Relaxed structures from a DFT study of Zn on Ga's site next to a vacancy of As in GaAs (F-43m)

They can include metastable forms and reference structures, such as a clean host or a free molecule. Learned potentials proposed many of the starting structures, and made any amorphous part.

A periodic cell (As107Ga107Zn, charge -2), relaxed in HSE06:
215
Lattice="0 0 -17.0037 17.0042 0 0 0 -17.0043 0" pbc="T T T"
Ga 11.342 -5.665 -17
Ga 16.951 -5.632 -17.001
Zn 16.788 -16.792 -16.798
As 4.079 -1.501 -15.728
As 1.448 -15.576 -15.577
As 7.026 -15.626 -15.627
As 12.773 -15.595 -15.596
As 4.246 -12.767 -15.609
As 9.901 -12.776 -15.599
As 15.589 -12.76 -15.59
As 1.417 -9.917 -15.589
As 7.088 -9.927 -15.593
As 12.741 -9.926 -15.588
As 4.255 -7.089 -15.583
As 9.917 -7.083 -15.587
As 15.574 -7.097 -15.586
As 12.762 -4.25 -15.597
As 7.077 -4.246 -15.588
As 15.591 -1.469 -15.578
As 9.919 -1.416 -15.596
As 1.397 -4.314 -15.535
Ga 5.575 -2.822 -14.254
Ga 0.022 -14.169 -14.169
Ga 5.657 -14.187 -14.186
Ga 11.339 -14.187 -14.188
Ga 2.834 -11.347 -14.184
Ga 8.501 -11.348 -14.176
Ga 14.17 -11.342 -14.175
Ga 5.669 -8.508 -14.175
Ga 11.334 -8.501 -14.167
Ga 17 -8.502 -14.17
Ga 8.499 -5.659 -14.17
Ga 14.167 -5.671 -14.171
Ga 17.001 -2.862 -14.156
Ga 11.345 -2.834 -14.183
Ga 2.836 -0.031 -14.204
Ga 8.469 -0.011 -14.197
Ga 14.188 -0.032 -14.178
Ga 2.831 -5.691 -14.147
As 4.246 -15.61 -12.769
As 9.902 -15.598 -12.776
As 15.589 -15.588 -12.759
As 7.078 -12.765 -12.765
As 12.745 -12.759 -12.76
As 4.25 -9.927 -12.758
As 9.915 -9.924 -12.754
As 7.085 -7.086 -12.754
As 4.246 -4.252 -12.754
As 9.927 -4.247 -12.756
As 1.412 -1.421 -12.753
As 7.04 -1.434 -12.798
As 1.416 -12.738 -12.739
As 15.582 -9.918 -12.749
As 1.411 -7.102 -12.733
As 12.751 -7.084 -12.744
As 15.577 -4.264 -12.733
As 12.75 -1.418 -12.747
Ga 8.489 -2.827 -11.362
Ga 2.834 -14.185 -11.347
Ga 8.502 -14.176 -11.347
Ga 14.17 -14.173 -11.342
Ga 5.667 -11.344 -11.343
Ga 11.338 -11.336 -11.337
Ga 17.002 -11.319 -11.319
Ga 2.833 -8.512 -11.33
Ga 8.504 -8.501 -11.335
Ga 14.176 -8.493 -11.324
Ga 0 -5.669 -11.321
Ga 5.67 -5.661 -11.337
Ga 11.343 -5.659 -11.325
Ga 2.83 -2.833 -11.336
Ga 14.171 -2.835 -11.324
Ga -0.001 -0.003 -11.336
Ga 5.667 -0.006 -11.347
Ga 11.323 -0.001 -11.345
As 1.417 -15.589 -9.917
As 7.088 -15.593 -9.928
As 12.741 -15.586 -9.928
As 4.249 -12.759 -9.927
As 9.916 -12.754 -9.924
As 15.582 -12.748 -9.918
As 1.411 -9.893 -9.893
As 7.084 -9.922 -9.922
As 12.754 -9.915 -9.915
As 4.251 -7.086 -9.92
As 9.925 -7.083 -9.915
As 15.588 -7.073 -9.894
As 1.417 -4.246 -9.909
As 7.097 -4.249 -9.924
As 12.758 -4.245 -9.896
As 4.251 -1.415 -9.918
As 9.918 -1.422 -9.921
As 15.588 -1.415 -9.91
Ga 14.157 -17.002 -8.501
Ga 5.669 -14.176 -8.508
Ga 11.334 -14.166 -8.5
Ga 17 -14.171 -8.502
Ga 2.833 -11.332 -8.511
Ga 8.504 -11.335 -8.501
Ga 14.176 -11.323 -8.492
Ga 0.011 -8.455 -8.456
Ga 5.672 -8.5 -8.501
Ga 11.348 -8.491 -8.491
Ga 2.837 -5.665 -8.496
Ga 8.517 -5.659 -8.495
Ga 14.192 -5.64 -8.464
Ga 0.018 -2.816 -8.476
Ga 5.679 -2.831 -8.509
Ga 11.353 -2.819 -8.475
Ga 2.826 -0.008 -8.489
Ga 8.505 0 -8.504
As 4.253 -15.583 -7.089
As 9.916 -15.585 -7.083
As 15.574 -15.586 -7.099
As 7.085 -12.753 -7.087
As 1.41 -12.734 -7.101
As 12.752 -12.744 -7.083
As 4.251 -9.92 -7.087
As 9.925 -9.915 -7.084
As 15.588 -9.892 -7.072
As 7.098 -7.086 -7.086
As 12.763 -7.068 -7.069
As 4.272 -4.257 -7.102
As 9.931 -4.244 -7.068
As 1.421 -1.404 -7.052
As 7.088 -1.413 -7.085
As 1.416 -7.018 -7.02
As 15.602 -4.211 -7.04
As 12.788 -1.419 -7.044
Ga 11.342 -17 -5.666
Ga 8.498 -14.169 -5.659
Ga 14.167 -14.173 -5.671
Ga 2.831 -14.149 -5.69
Ga -0.001 -11.321 -5.667
Ga 5.67 -11.336 -5.662
Ga 11.344 -11.324 -5.659
Ga 2.837 -8.496 -5.666
Ga 8.518 -8.494 -5.66
Ga 5.678 -5.67 -5.67
Ga 2.878 -2.846 -5.665
Ga 8.502 -2.829 -5.658
Ga 5.663 -0.002 -5.66
Ga 14.193 -8.46 -5.639
Ga 11.371 -5.637 -5.639
Ga 0.028 -5.55 -5.553
Ga 14.275 -2.752 -5.555
Ga 16.941 -0.006 -5.633
As 12.763 -15.598 -4.251
As 1.388 -15.535 -4.318
As 4.246 -12.753 -4.253
As 15.577 -12.733 -4.265
As 7.099 -9.923 -4.251
As 4.274 -7.103 -4.258
As 7.077 -15.588 -4.245
As 9.928 -12.756 -4.248
As 1.417 -9.908 -4.246
As 12.761 -9.894 -4.245
As 9.933 -7.067 -4.245
As 15.607 -7.037 -4.212
As 7.079 -4.247 -4.246
As 12.8 -4.221 -4.227
As 4.237 -1.395 -4.247
As 9.924 -1.415 -4.244
As 1.483 -4.119 -4.118
As 15.792 -1.489 -4.072
Ga 16.997 -14.156 -2.859
Ga 2.462 -0.228 -2.898
Ga 14.23 -0.037 -2.888
Ga 5.572 -14.256 -2.825
Ga 11.347 -14.184 -2.835
Ga 8.491 -11.361 -2.83
Ga 2.829 -11.336 -2.832
Ga 14.172 -11.325 -2.834
Ga 0.019 -8.475 -2.814
Ga 5.681 -8.51 -2.831
Ga 11.36 -8.469 -2.821
Ga 2.883 -5.666 -2.846
Ga 8.503 -5.658 -2.829
Ga 14.287 -5.539 -2.761
Ga 5.634 -2.84 -2.835
Ga 11.362 -2.82 -2.82
Ga 8.491 -0.01 -2.828
Ga 0.975 -2.343 -2.32
As 4.072 -15.731 -1.501
As 15.584 -15.578 -1.473
As 15.801 -4.057 -1.47
As 9.919 -15.596 -1.417
As 1.412 -12.753 -1.421
As 7.038 -12.798 -1.435
As 12.749 -12.746 -1.42
As 4.251 -9.917 -1.416
As 9.921 -9.919 -1.424
As 15.589 -9.909 -1.416
As 1.423 -7.05 -1.405
As 7.094 -7.09 -1.415
As 12.797 -7.033 -1.421
As 4.25 -4.26 -1.393
As 9.924 -4.243 -1.416
As 7.058 -1.419 -1.42
As 12.792 -1.413 -1.415
Ga 2.487 -2.899 -0.231
Ga 2.835 -14.203 -0.029
Ga 8.47 -14.198 -0.012
Ga 14.185 -14.178 -0.036
Ga -0.001 -11.337 -0.002
Ga 5.667 -11.346 -0.006
Ga 11.323 -11.345 -0.003
Ga 2.827 -8.488 -0.007
Ga 8.508 -8.507 -0.002
Ga 14.158 -8.5 0.001
Ga 5.671 -5.668 -0.003
Ga 14.225 -2.877 -0.028
Ga 8.49 -2.829 -0.009
Ga 5.552 -0.037 -0.037
Ga 11.357 -0.011 -0.011

A periodic cell (As107Ga107Zn, charge -1, net moment 1 μB), relaxed in HSE06:
215
Lattice="0 0 -17.0037 17.0042 0 0 0 -17.0043 0" pbc="T T T"
Ga 2.835 -14.183 -16.992
Ga 8.482 -8.501 -16.989
Ga 5.698 -5.642 -16.973
Ga 8.512 -2.825 -17.002
As 1.61 -9.867 -15.786
As 1.416 -15.598 -15.578
As 7.087 -15.593 -15.584
As 12.764 -15.577 -15.589
As 4.266 -12.752 -15.613
As 9.918 -12.755 -15.588
As 15.604 -12.731 -15.591
As 7.066 -9.939 -15.605
As 12.755 -9.919 -15.591
As 4.276 -7.117 -15.646
As 9.916 -7.087 -15.584
As 15.609 -7.098 -15.606
As 1.424 -4.258 -15.599
As 12.759 -4.263 -15.59
As 7.104 -4.222 -15.568
As 4.251 -1.419 -15.586
As 9.932 -1.412 -15.584
As 15.587 -1.425 -15.59
Ga 0.114 -8.524 -14.287
Ga 0.005 -14.162 -14.175
Ga 5.668 -14.166 -14.181
Ga 11.34 -14.165 -14.171
Ga 2.842 -11.322 -14.233
Ga 8.492 -11.338 -14.18
Ga 14.181 -11.331 -14.174
Ga 5.683 -8.501 -14.19
Ga 11.335 -8.507 -14.173
Ga 2.845 -5.705 -14.216
Ga 8.507 -5.666 -14.165
Ga 14.185 -5.685 -14.18
Ga 0.006 -2.843 -14.177
Ga 5.67 -2.825 -14.16
Ga 11.344 -2.84 -14.171
Ga 2.834 -0.005 -14.165
Ga 8.506 -0.001 -14.166
Ga 14.175 0.001 -14.174
As 4.253 -15.587 -12.754
As 15.59 -15.583 -12.758
As 7.083 -12.755 -12.754
As 1.429 -12.731 -12.78
As 12.759 -12.745 -12.753
As 4.255 -9.922 -12.777
As 9.916 -9.923 -12.756
As 15.644 -9.904 -12.813
As 1.433 -7.1 -12.778
As 7.088 -7.087 -12.756
As 12.758 -7.091 -12.758
As 4.253 -4.274 -12.777
As 15.59 -4.258 -12.76
As 1.417 -1.425 -12.753
As 12.756 -1.416 -12.754
As 9.922 -15.582 -12.75
As 9.925 -4.253 -12.747
As 7.087 -1.412 -12.74
Ga 2.837 -14.155 -11.352
Ga 0.007 -11.33 -11.355
Ga 14.196 -8.51 -11.364
Ga 0.007 -5.684 -11.356
Ga 2.838 -2.853 -11.352
Ga 0.003 -17.002 -11.34
Ga 5.666 -16.998 -11.326
Ga 8.501 -14.165 -11.332
Ga 14.173 -14.167 -11.337
Ga 5.664 -11.331 -11.344
Ga 11.336 -11.333 -11.336
Ga 2.846 -8.513 -11.349
Ga 8.499 -8.507 -11.337
Ga 5.668 -5.677 -11.34
Ga 11.339 -5.677 -11.332
Ga 8.501 -2.84 -11.328
Ga 14.173 -2.838 -11.34
Ga 11.337 0 -11.335
As 1.418 -15.575 -9.93
As 7.083 -15.577 -9.908
As 12.753 -15.584 -9.919
As 4.25 -12.746 -9.92
As 9.919 -12.745 -9.913
As 15.591 -12.744 -9.927
As 1.42 -9.919 -9.924
As 7.08 -9.919 -9.917
As 12.75 -9.911 -9.921
As 4.25 -7.091 -9.922
As 9.913 -7.091 -9.914
As 15.59 -7.09 -9.929
As 1.416 -4.259 -9.932
As 7.082 -4.263 -9.913
As 12.752 -4.252 -9.92
As 4.251 -1.433 -9.925
As 9.917 -1.416 -9.916
As 15.586 -1.415 -9.924
Ga 0.005 -14.159 -8.5
Ga 5.666 -14.154 -8.489
Ga 11.335 -14.167 -8.498
Ga 2.834 -11.333 -8.494
Ga 8.498 -11.331 -8.491
Ga 14.165 -11.333 -8.507
Ga 0.002 -8.504 -8.505
Ga 5.656 -8.512 -8.492
Ga 11.308 -8.51 -8.476
Ga 2.831 -5.67 -8.508
Ga 8.492 -5.685 -8.487
Ga 14.165 -5.677 -8.507
Ga -0.002 -2.838 -8.512
Ga 5.662 -2.849 -8.494
Ga 11.332 -2.838 -8.499
Ga 2.833 0 -8.519
Ga 8.498 0.001 -8.497
Ga 14.17 0.002 -8.502
As 4.25 -15.595 -7.095
As 9.914 -15.583 -7.082
As 15.583 -15.579 -7.089
As 1.42 -12.75 -7.074
As 7.081 -12.731 -7.068
As 12.745 -12.744 -7.081
As 4.243 -9.919 -7.069
As 15.581 -9.919 -7.091
As 1.412 -7.077 -7.094
As 7.066 -7.098 -7.063
As 12.743 -7.09 -7.082
As 4.246 -4.267 -7.073
As 9.912 -4.258 -7.082
As 15.578 -4.251 -7.094
As 1.411 -1.41 -7.099
As 7.082 -1.425 -7.085
As 12.748 -1.415 -7.086
As 9.858 -9.904 -7.028
Ga 11.332 -17.002 -5.665
Ga 17.002 -16.998 -5.67
Ga 2.855 -14.171 -5.662
Ga 8.497 -14.162 -5.663
Ga 14.171 -14.159 -5.663
Ga 0.008 -11.31 -5.66
Ga 11.317 -11.33 -5.66
Ga 2.823 -8.485 -5.662
Ga 14.167 -8.504 -5.666
Ga 11.316 -5.684 -5.661
Ga 16.997 -5.664 -5.675
Ga 2.83 -2.824 -5.68
Ga 8.495 -2.843 -5.662
Ga 14.16 -2.838 -5.669
Ga 5.669 -0.002 -5.668
Ga 5.667 -11.319 -5.624
Ga 8.385 -8.524 -5.554
Ga 5.651 -5.695 -5.634
As 1.415 -15.584 -4.253
As 7.094 -15.598 -4.251
As 1.415 -9.883 -4.252
As 15.578 -7.077 -4.256
As 12.74 -4.259 -4.252
As 1.397 -4.222 -4.271
As 4.249 -1.418 -4.254
As 9.919 -1.425 -4.25
As 15.573 -1.41 -4.257
As 12.742 -15.575 -4.25
As 4.287 -12.773 -4.25
As 9.891 -12.731 -4.239
As 15.598 -12.75 -4.248
As 12.748 -9.919 -4.248
As 4.232 -7.108 -4.205
As 9.893 -7.1 -4.235
As 7.073 -4.258 -4.244
As 6.885 -9.867 -4.058
Zn 2.644 -11.538 -3.024
Ga 2.8 -5.649 -2.867
Ga 0.006 -14.171 -2.813
Ga 5.679 -14.183 -2.833
Ga 11.32 -14.155 -2.831
Ga 8.439 -11.322 -2.826
Ga 14.178 -11.333 -2.834
Ga 0.006 -8.485 -2.845
Ga 11.323 -8.513 -2.822
Ga 8.456 -5.705 -2.823
Ga 14.164 -5.67 -2.837
Ga 11.32 -2.853 -2.83
Ga 5.658 -2.838 -2.826
Ga 16.992 -2.824 -2.838
Ga 2.831 0.001 -2.837
Ga 8.507 -0.005 -2.834
Ga 14.153 0 -2.835
Ga 5.265 -8.565 -2.432
As 4.25 -15.594 -1.418
As 9.918 -15.587 -1.415
As 15.577 -15.595 -1.418
As 1.418 -12.773 -1.381
As 7.059 -12.752 -1.402
As 12.752 -12.746 -1.418
As 9.895 -9.922 -1.413
As 15.603 -9.919 -1.424
As 1.463 -7.109 -1.436
As 7.026 -7.117 -1.392
As 12.75 -7.091 -1.418
As 4.248 -4.263 -1.42
As 9.895 -4.274 -1.415
As 15.599 -4.267 -1.422
As 1.414 -1.418 -1.419
As 7.086 -1.419 -1.417
As 12.747 -1.433 -1.417
Ga 3.237 -8.565 -0.404
Ga 5.564 -11.243 -0.104
Ga 11.346 -16.998 -0.002
Ga 8.49 -14.166 0
Ga 14.183 -14.154 -0.002
Ga 0.044 -11.319 -0.001
Ga 11.328 -11.331 -0.004
Ga 14.18 -8.512 -0.012
Ga 0.034 -5.695 -0.017
Ga 11.332 -5.677 0
Ga 2.842 -2.838 -0.01
Ga 14.178 -2.849 -0.006
Ga 0 -0.002 0.001
Ga 5.667 -0.002 -0.001

A periodic cell (As107Ga107Zn), relaxed in HSE06:
215
Lattice="0 0 -17.0037 17.0042 0 0 0 -17.0043 0" pbc="T T T"
Ga 5.658 -16.999 -17.002
Ga 11.367 -16.955 -16.99
Ga 2.833 -14.153 -16.99
Ga 0.032 -11.309 -16.972
Ga 5.673 -11.334 -17
Ga 2.848 -8.492 -16.999
Ga 0.013 -5.676 -16.991
Ga 5.685 -5.667 -17.002
Ga 11.335 -5.677 -17.002
Ga 14.198 -2.871 -16.98
Zn 0.217 -0.205 -16.787
As 12.938 -15.534 -15.76
As 7.086 -15.586 -15.588
As 1.43 -15.544 -15.574
As 9.94 -12.763 -15.6
As 15.611 -12.779 -15.639
As 4.259 -12.741 -15.583
As 1.437 -9.889 -15.567
As 7.096 -9.923 -15.586
As 12.763 -9.922 -15.594
As 4.264 -7.076 -15.582
As 9.919 -7.091 -15.587
As 15.589 -7.087 -15.583
As 12.743 -4.261 -15.584
As 1.42 -4.245 -15.584
As 7.096 -4.238 -15.587
As 4.241 -1.412 -15.588
As 9.942 -1.396 -15.596
As 15.558 -1.43 -15.58
Ga 11.439 -14.183 -14.269
Ga 2.833 -16.978 -14.17
Ga 8.515 -16.995 -14.174
Ga 14.168 -16.991 -14.203
Ga 0.014 -14.153 -14.171
Ga 5.669 -14.168 -14.17
Ga 14.182 -11.366 -14.209
Ga 2.842 -11.329 -14.162
Ga 8.518 -11.347 -14.175
Ga 0.005 -8.492 -14.156
Ga 5.677 -8.503 -14.168
Ga 11.342 -8.509 -14.174
Ga 2.837 -5.661 -14.166
Ga 8.505 -5.665 -14.172
Ga 14.173 -5.67 -14.166
Ga 5.667 -2.823 -14.173
Ga 11.341 -2.825 -14.17
Ga 16.987 -2.836 -14.169
As 9.972 -15.572 -12.806
As 15.593 -15.586 -12.77
As 7.093 -12.755 -12.755
As 12.771 -12.763 -12.774
As 9.924 -9.923 -12.756
As 15.591 -9.938 -12.771
As 7.089 -7.082 -12.753
As 12.755 -7.091 -12.754
As 9.922 -4.246 -12.758
As 1.416 -1.412 -12.763
As 7.091 -1.407 -12.757
As 12.754 -1.396 -12.766
As 4.26 -15.584 -12.744
As 1.421 -12.741 -12.745
As 4.259 -9.916 -12.745
As 1.422 -7.076 -12.74
As 15.589 -4.259 -12.743
As 4.254 -4.242 -12.75
Ga 8.528 -14.174 -11.36
Ga 11.345 -11.349 -11.351
Ga 0.002 -16.999 -11.346
Ga 5.674 -17 -11.33
Ga 11.336 -16.998 -11.347
Ga 2.834 -14.168 -11.335
Ga 14.184 -14.177 -11.347
Ga 0.004 -11.334 -11.331
Ga 5.673 -11.341 -11.331
Ga 2.836 -8.503 -11.327
Ga 8.505 -8.504 -11.339
Ga 14.175 -8.517 -11.347
Ga 0.002 -5.667 -11.319
Ga 5.668 -5.666 -11.336
Ga 11.338 -5.668 -11.342
Ga 2.831 -2.823 -11.337
Ga 8.501 -2.832 -11.341
Ga 14.172 -2.821 -11.35
As 1.416 -15.586 -9.918
As 7.087 -15.576 -9.917
As 12.755 -15.584 -9.926
As 4.249 -12.755 -9.911
As 9.924 -12.756 -9.924
As 15.587 -12.755 -9.921
As 1.418 -9.923 -9.908
As 7.086 -9.918 -9.918
As 12.755 -9.928 -9.926
As 4.251 -7.082 -9.915
As 9.919 -7.084 -9.923
As 15.589 -7.1 -9.917
As 1.416 -4.238 -9.908
As 7.084 -4.247 -9.92
As 12.754 -4.242 -9.931
As 4.247 -1.407 -9.913
As 9.917 -1.409 -9.927
As 15.588 -1.41 -9.923
Ga 2.83 -16.995 -8.489
Ga 14.172 -16.999 -8.509
Ga -0.001 -14.17 -8.501
Ga 5.644 -14.174 -8.476
Ga 11.343 -14.17 -8.506
Ga 2.829 -11.347 -8.487
Ga 8.498 -11.342 -8.506
Ga 14.172 -11.339 -8.502
Ga 5.665 -8.504 -8.499
Ga 11.335 -8.508 -8.512
Ga 17.001 -8.517 -8.489
Ga 2.832 -5.665 -8.499
Ga 8.498 -5.67 -8.506
Ga 14.166 -5.668 -8.517
Ga -0.001 -2.815 -8.493
Ga 5.663 -2.832 -8.503
Ga 11.33 -2.834 -8.513
Ga 8.496 0.001 -8.508
As 9.912 -15.58 -7.092
As 15.584 -15.586 -7.083
As 1.404 -12.763 -7.064
As 7.08 -12.756 -7.08
As 12.75 -12.751 -7.083
As 4.248 -9.923 -7.08
As 9.913 -9.92 -7.091
As 15.586 -9.938 -7.067
As 1.417 -7.091 -7.085
As 7.081 -7.084 -7.085
As 12.75 -7.083 -7.098
As 15.592 -4.257 -7.092
As 4.246 -4.246 -7.082
As 9.913 -4.248 -7.091
As 1.408 -1.396 -7.062
As 7.077 -1.409 -7.087
As 12.752 -1.417 -7.094
As 4.198 -15.572 -7.032
Ga 5.657 -16.998 -5.668
Ga 8.498 -14.17 -5.661
Ga 14.197 -14.143 -5.673
Ga 5.653 -11.349 -5.66
Ga 11.333 -11.329 -5.671
Ga 2.83 -8.509 -5.662
Ga 8.492 -8.508 -5.669
Ga 14.169 -8.496 -5.679
Ga 0.002 -5.677 -5.669
Ga 5.662 -5.668 -5.667
Ga 11.325 -5.675 -5.679
Ga 14.153 -2.856 -5.686
Ga 2.834 -2.825 -5.663
Ga 8.491 -2.834 -5.674
Ga 11.314 -0.014 -5.691
Ga 0.014 -16.955 -5.637
Ga 2.735 -14.183 -5.565
Ga 16.999 -11.36 -5.632
As 12.728 -15.549 -4.276
As 9.921 -12.751 -4.254
As 12.737 -9.891 -4.267
As 9.906 -7.083 -4.254
As 15.588 -7.09 -4.254
As 1.42 -4.261 -4.261
As 12.749 -4.264 -4.255
As 7.073 -4.242 -4.25
As 9.91 -1.417 -4.252
As 15.626 -1.449 -4.263
As 7.078 -15.584 -4.249
As 4.23 -12.763 -4.233
As 15.578 -12.774 -4.192
As 1.41 -9.922 -4.241
As 7.078 -9.928 -4.249
As 4.25 -7.091 -4.249
As 4.238 -1.396 -4.25
As 1.244 -15.534 -4.066
Ga 13.947 -0.22 -3.057
Ga 14.142 -11.309 -2.862
Ga 11.318 -2.856 -2.851
Ga 2.801 -16.991 -2.837
Ga 8.495 -16.999 -2.833
Ga 5.657 -14.177 -2.821
Ga 11.331 -14.143 -2.807
Ga 2.795 -11.366 -2.822
Ga 8.502 -11.339 -2.832
Ga 5.657 -8.517 -2.829
Ga 11.325 -8.496 -2.835
Ga 16.998 -8.505 -2.823
Ga 2.837 -5.67 -2.832
Ga 8.487 -5.668 -2.839
Ga 14.169 -5.682 -2.835
Ga 0.024 -2.871 -2.806
Ga 5.654 -2.821 -2.832
Ga 16.642 -14.237 -2.467
As 4.234 -15.586 -1.411
As 9.921 -15.586 -1.42
As 1.364 -12.779 -1.393
As 7.084 -12.755 -1.417
As 12.812 -12.774 -1.427
As 4.233 -9.938 -1.413
As 9.937 -9.938 -1.418
As 15.588 -9.928 -1.416
As 1.421 -7.087 -1.416
As 7.087 -7.1 -1.415
As 12.75 -7.09 -1.417
As 4.261 -4.259 -1.416
As 9.912 -4.257 -1.413
As 15.589 -4.276 -1.415
As 1.424 -1.43 -1.446
As 7.081 -1.41 -1.416
As 12.741 -1.449 -1.378
Ga 14.537 -14.237 -0.363
Ga 8.503 -14.17 -0.002
Ga 11.372 -11.36 -0.005
Ga 8.515 -8.517 -0.003
Ga 14.181 -8.505 -0.006
Ga 2.835 -2.836 -0.017
Ga 8.511 -2.815 -0.001
